In experiments on BiFeO3 (perovskite), the saturation moment per atom is 0.01 μB (in a saturating field, 5 K, weak ferromagnetism of canted antiferromagnet, epitaxial film, SQUID magnetometry). Within LDA+U, bismuth ferrite [R3m] (at 16 GPa) is found to have a net magnetic moment μ of 0.94 μB per atom.
Within DFT (LDA), FeSe [Cmme] (at 1 GPa) is found to have a net magnetic moment μ of 0.00 μB per atom.
manganese selenide [P6_3/mmc] was studied in PW91 (remark: not the ground state), where its net magnetic moment μ equals 2.05 μB per atom.
OsAl2 [Immm] was studied in DFT (LDA), where its net magnetic moment μ equals 0.00 μB per atom.
In experiments on unstrained MnCoGe (Ni2In type, P63/mmc), the saturation moment per atom is 0.92 μB. Within DFT-PBEsol, MnCoGe [P6_3/mmc] (+2% biaxial strain in the (0001) plane) is found to have a net magnetic moment μ of 0.99 μB per atom.
FePO3 [C2/m] was studied in LDA+U (remark: not the ground state), where its net magnetic moment μ equals 0.00 μB per atom.
TaMo3S5Se3 [P3m1] (+3% biaxial strain in the (0001) plane, other dimensions held) was studied in DFT (LDA), where its net magnetic moment μ equals 0.00 μB per atom.
PVSe2Te2 [P2/m] was studied in PBE+D3(BJ), where its net magnetic moment μ equals 0.00 μB per atom.
Cs2NaCoF6 [Fm-3m] (-1.5% uniaxial strain along [111]) was studied in hybrid DFT (HSE06), where its net magnetic moment μ equals 0.40 μB per atom.
Within PBE+U, Eu5Sn2P6 [Pbam] is found to have a net magnetic moment μ of 2.69 μB per atom.
Within DFT-PBEsol, Ru3Co3Ni [R3m] (+3% uniaxial strain along [0001]) (remark: doubtful) is found to have a net magnetic moment μ of 0.69 μB per atom.
Within DFT-PBEsol, AgCuCo [I4mm] (at 3 GPa) is found to have a net magnetic moment μ of 0.53 μB per atom.
PdNi6 [Immm] (-0.8% biaxial strain in the (010) plane) was studied in revPBE, where its net magnetic moment μ equals 0.62 μB per atom.
Li2MnV3O8 [R-3m] (at 2 GPa) was studied in AM05, where its net magnetic moment μ equals 0.49 μB per atom.
Co4Al3Fe [Im-3m] was studied in DFT (r2SCAN), where its net magnetic moment μ equals 0.63 μB per atom.
Within PBE+U, Sr2IrCrO6 [P4/mmm] is found to have a net magnetic moment μ of 0.00 μB per atom.
Within DFT (LDA), Mn5Ga3Al2 [C2/m] (spins ferromagnetic) is found to have a net magnetic moment μ of 1.27 μB per atom.
Zn2NiO3 [P-3m1] (-3% biaxial strain in the (0001) plane) was studied in r²SCAN+rVV10, where its net magnetic moment μ equals 0.00 μB per atom.
Within PBE+U, Na6Mn2O7 [Pc] is found to have a net magnetic moment μ of 0.40 μB per atom.
Within DFT-PBEsol, YErV2O8 [I-4] (+3% biaxial strain in the (001) plane, other dimensions held) is found to have a net magnetic moment μ of 0.25 μB per atom.
Within PBE+U, trirutile iron tellurate is found to have a net magnetic moment μ of 0.00 μB per atom.
HfZrMn2Si2 [P-62m] was studied in DFT-PBE, where its net magnetic moment μ equals 0.56 μB per atom.
Within DFT-PBE, La2MnAlO6 [P4/mmm] (at 4 GPa) (remark: doubtful) is found to have a net magnetic moment μ of 0.40 μB per atom.
Within PBE+U, Sr2Mg2CoF10 [C2/m] is found to have a net magnetic moment μ of 0.00 μB per atom.